DFT results

TiS2 (P-3m1), on the lattice of HfS2 / DFT-LDA / C44: 8.97 GPa / VRH Poisson's ratio: 0.055
ZrTiO4 (P-4m2), at 12 GPa / rigid-ion Morse (force field) / average volume per atom: 10.3 Å³ per atom
lithium tantalum niobium oxide (Li2TaNbO6) (R3, no. 146), +2% (0001) biaxial strain / DFT (PBE) / out-of-plane strain ε⊥ for the (0001) orientation: -1.064 %
MoFeGe (P-62m) / PET-OMat-S (machine-learned potential) (remark: not the ground state; without LO-TO splitting) / top zone-centre optical mode: 325 cm^-1